Computed values

Task: estimate the r2SCAN result for KNaGa2O4 in I-4.
Answer: theoretical density 3.94 g cm⁻³, energy above the lowest-energy combination of other phases 31 meV per atom and cohesive energy 4.39 eV/atom

Q: What does rev-vdW-DF2 give for HgP in C2/m, #12?
A: The theoretical density is 7.99 g cm⁻³ and the energy above the lowest-energy combination of other phases is 129 meV per atom.

Q: What does r²SCAN+rVV10 give for BaTl₈ in I4/mmm, #139?
A: The theoretical density is 10.44 g cm⁻³, the energy above the lowest-energy combination of other phases is 71 meV per atom, the cohesive energy is 2.45 eV/atom and the DOS at E_F is 0.54 per eV per atom.

Q: What does r2SCAN give for Y₂MnFeO₆ in P2₁/c, #14?
A: The theoretical density is 5.71 g cm⁻³, the energy above the lowest-energy combination of other phases is 14 meV per atom and the cohesive energy is 6.23 eV/atom.

Q: What does r²SCAN+rVV10 give for AgGePS in Pca2₁, #29?
A: The theoretical density is 4.76 g cm⁻³, the energy above the lowest-energy combination of other phases is 11 meV per atom and the cohesive energy is 3.63 eV/atom.

Q: What does optB86b-vdW give for (SeF₆)₁₁(TeF₆) in P-3, #147?
A: The theoretical density is 3.34 g cm⁻³ and the energy above the lowest-energy combination of other phases is 1 meV per atom.

Q: What does r2SCAN give for TbRhSn in P-62m?
A: The theoretical density is 10.02 g cm⁻³, the energy above the lowest-energy combination of other phases is -68 meV per atom and the DOS at E_F is 0.68 per eV per atom.

Q: What does r2SCAN give for Na2Ni2B12O21 in C2/c?
A: The theoretical density is 2.89 g cm⁻³, the energy above the lowest-energy combination of other phases is -14 meV per atom and the cohesive energy is 6.36 eV/atom.